Calculated properties

r2SCAN+rVV10 gives Ta3CuAu2Zn6 (space group Cmmm, #65) an atomic volume of 15 A^3/atom.